We ran PET-OMAD-S (machine-learned potential) on La₂ZnSi (space group Amm2, #38) and found that its incompressibility is 57 GPa. We ran GGA-PBEsol on Sc₄CS₃ (space group Cmmm, #65) and found that its lowest zone-centre optic mode frequency (negative when imaginary) is 162.4 cm^-1, its total EPC strength λ is 0.277 and its electronic MFP λe (T = 300 K) is 8.555 nm.